| formula | system | method | remark | result |
|---|---|---|---|---|
| short-circuited TaC(111)/Hf₀.₅Zr₀.₅O₂(001)/TaC(111) capacitor with a polar Pca2_1 film and Ta-terminated electrodes | film thickness 8 cation planes, ordered cation arrangement, misfit strain taken up by rock-salt TaC, sharp interfaces, no domain walls, P measured from cubic fluorite | TASK on r2SCAN+rVV10 geometries | the same calculation in r2SCAN+rVV10 missed its lab check; includes any change in the interface's bonding | change in electron barrier height on polarisation reversal (pointing away from the electrode minus towards it) -0.81 eV |
| bottom Pt(111) / wurtzite Al₀.₆₇Sc₀.₃₃N (0001) / top Au(111) capacitor at short circuit | 8 cation planes thick, ordered alloy with zigzag chains of the rarer cation, fcc Pt and fcc Au strained to fit the film, abrupt single-domain model, at the top electrode | TASK on r2SCAN+rVV10 geometries | the same calculation in r2SCAN+rVV10 missed its lab check; includes any change in the interface's bonding | change in electron barrier height on polarisation reversal (pointing away from the electrode minus towards it) 1.02 eV |
| short-circuited Ir(111)/wurtzite Al₀.₈₆Sc₀.₁₄N(0001)/Ir(111) capacitor | thickness 8 cation planes, cation-ordered alloy (zigzag chains of the less abundant cation), fcc-Ir strained in plane to the ferroelectric, atomically sharp interfaces, monodomain | TASK on r2SCAN+rVV10 geometries | the same calculation in r2SCAN+rVV10 missed its lab check; includes any change in the interface's bonding | change in electron barrier height on polarisation reversal (pointing away from the electrode minus towards it) -0.31 eV |
| short-circuited Pt(111)/wurtzite AlN(0001)/Pt(111) capacitor | 8 cation planes thick, fcc Pt strained to fit the film, single domain, with 1/3 F added for each outermost cation at its top interface, at the top electrode | TASK on r2SCAN+rVV10 geometries | the same calculation in r2SCAN+rVV10 missed its lab check; an electrode reconstructed; an interface reacted; includes any change in the interface's bonding | change in electron barrier height on polarisation reversal (pointing away from the electrode minus towards it) 0.22 eV |
| short-circuited TiB₂(0001)/Hf₀.₅Zr₀.₅O₂(001)/TiB₂(0001) capacitor with a polar Pca2_1 film and Ti-terminated electrodes | film thickness 8 cation planes, chemically ordered alloy, AlB₂-structured TiB₂ strained in-plane to match the film, atomically sharp interfaces, single-domain state, P measured from cubic fluorite | PBEsol on r2SCAN+rVV10 geometries | the same calculation in r2SCAN+rVV10 missed its lab check; a band edge is near the Fermi level in r2SCAN+rVV10, so carriers may spill into the film; electrons in the film probably pin an interface's barrier; includes any change in the interface's bonding | change in electron barrier height on polarisation reversal (pointing away from the electrode minus towards it) 0.56 eV |
| short-circuited MoN(0001)/Al₀.₈₆B₀.₁₄N(0001)/MoN(0001) capacitor with a wurtzite film and N-terminated electrodes | 8-cation-plane alloy film, zigzag-chain minority-cation order, NiAs-type MoN strained to match, abrupt contacts, single-domain state | LDA on r2SCAN+rVV10 geometries | the same calculation in r2SCAN+rVV10 missed its lab check; the electrode is strained by up to 6.4%; an electrode reconstructed; sensitive to spin; includes any change in the interface's bonding | change in electron barrier height on polarisation reversal (pointing away from the electrode minus towards it) 1.37 eV |
| short-circuited W(110)/wurtzite Ga₀.₆₇Sc₀.₃₃N(0001)/W(110) capacitor | 8 cation planes, ordered, zigzag minority-cation chains, bcc W matched to film, single domain | PBEsol with a finer k-mesh on r2SCAN+rVV10 geometries | the same calculation in r2SCAN+rVV10 missed its lab check; an interface reacted; includes any change in the interface's bonding | change in electron barrier height on polarisation reversal (pointing away from the electrode minus towards it) -0.60 eV |
| ferroelectric Pca2_1 HfO₂(001) film sandwiched between Mo(110) electrodes under short-circuit conditions | 8 cation planes thick, bcc Mo strained to fit the film, abrupt single-domain model, polarization counted from cubic fluorite, with 1 O removed for each outermost cation at its top interface, at the top electrode | TASK on r2SCAN+rVV10 geometries | the same calculation in r2SCAN+rVV10 missed its lab check; includes any change in the interface's bonding | change in electron barrier height on polarisation reversal (pointing away from the electrode minus towards it) 1.23 eV |
| polar o-phase (Pca21) Hf₀.₅Zr₀.₅O₂ (111) layer between two grounded Rh (111) contacts | 6 cation planes thick, ordered alloy, fcc Rh strained to fit the film, abrupt single-domain model, polarization counted from cubic fluorite, with 1/2 F added for each outermost cation at its top interface, at the bottom electrode | r2SCAN+rVV10 | this method missed its lab check; rough, as the potential in the film isn't linear; includes any change in the interface's bonding | change in electron barrier height on polarisation reversal (pointing away from the electrode minus towards it) 0.05 eV; eff. screening length 0.007 Å |
| a shorted capacitor of polar (Pca21) Hf0.5Zr0.5O2 (001) between W(110) electrodes | 8 cation planes thick, ordered alloy, bcc W strained to fit the film, abrupt single-domain model, polarization counted from cubic fluorite, with Sc in place of all the outermost cations and 1/2 O removed for each outermost cation at its top interface, at the top electrode | PBEsol on r2SCAN+rVV10 geometries | the same calculation in r2SCAN+rVV10 missed its lab check; includes any change in the interface's bonding | change in electron barrier height on polarisation reversal (pointing away from the electrode minus towards it) 1.47 eV |
| ferroelectric Pca2_1 Hf₀.₅Zr₀.₅O₂(001) film sandwiched between Mo(110) electrodes under short-circuit conditions | 8 cation planes thick, ordered alloy, bcc Mo strained to fit the film, abrupt single-domain model, polarization counted from cubic fluorite, with 1 O removed for each outermost cation at its top interface, at the bottom electrode | RPBE on r2SCAN+rVV10 geometries | the same calculation in r2SCAN+rVV10 missed its lab check; includes any change in the interface's bonding | change in electron barrier height on polarisation reversal (pointing away from the electrode minus towards it) -0.22 eV |
| IrAl(001)/PbZr₀.₅Ti₀.₅O₃(001)/IrAl(001) capacitor (P4mm film, Ir-terminated electrodes) under short-circuit boundary conditions | 16 cation planes thick, ending in (Zr,Ti)O2 below and PbO above, ordered alloy, CsCl-type IrAl strained to fit the film, abrupt single-domain model, at the bottom electrode | LDA on r2SCAN+rVV10 geometries | the same calculation in r2SCAN+rVV10 missed its lab check; the electrode is strained by up to 5.7%; sensitive to the k-mesh; carriers spilled into the film in r2SCAN+rVV10, so barriers and fields reflect a pinned band edge, not the interface; includes any change in the interface's bonding | change in electron barrier height on polarisation reversal (pointing away from the electrode minus towards it) 1.23 eV |
| short-circuited Pt(111)/wurtzite Al₀.₆₇Sc₀.₃₃N(0001)/Pt(111) capacitor | 8 cation planes thick, ordered alloy with zigzag chains of the rarer cation, fcc Pt strained to fit the film, abrupt single-domain model, with Ta in place of the metal of the electrode's first plane at its top interface, at the top electrode | RPBE on r2SCAN+rVV10 geometries | the same calculation in r2SCAN+rVV10 missed its lab check; an electrode reconstructed; includes any change in the interface's bonding | change in electron barrier height on polarisation reversal (pointing away from the electrode minus towards it) -0.95 eV |
| a shorted capacitor of polar (Pca21) Hf0.5Zr0.5O2 (001) between N-ended ZrN(111) electrodes | 8 cation planes thick, ordered alloy, rock-salt ZrN strained to fit the film, abrupt single-domain model, polarization counted from cubic fluorite | LDA on r2SCAN+rVV10 geometries | the same calculation in r2SCAN+rVV10 missed its lab check; the electrode is strained by up to 6.7%; an electrode reconstructed; includes any change in the interface's bonding | change in electron barrier height on polarisation reversal (pointing away from the electrode minus towards it) -0.48 eV |
| ferroelectric Pca2_1 ZrO₂(001) film sandwiched between Ta(110) electrodes under short-circuit conditions | 8 cation monolayers, bcc tantalum epitaxially strained to the film, atomically sharp interfaces, single domain, P measured from cubic fluorite | LDA on r2SCAN+rVV10 geometries | the same calculation in r2SCAN+rVV10 missed its lab check; includes any change in the interface's bonding | change in electron barrier height on polarisation reversal (pointing away from the electrode minus towards it) -0.42 eV |
| wurtzite-phase Al₀.₆₇Sc₀.₃₃N (0001) layer between two grounded Ti-terminated TiN (111) contacts | 8 cation planes thick, ordered alloy with zigzag chains of the rarer cation, rock-salt TiN strained to fit the film, single domain, with Mg in place of all the outermost cations at its top interface, at the bottom electrode | PBEsol with a finer k-mesh on r2SCAN+rVV10 geometries | the same calculation in r2SCAN+rVV10 missed its lab check; the electrode is strained by up to 5.6%; an interface reacted; includes any change in the interface's bonding | change in electron barrier height on polarisation reversal (pointing away from the electrode minus towards it) -1.10 eV |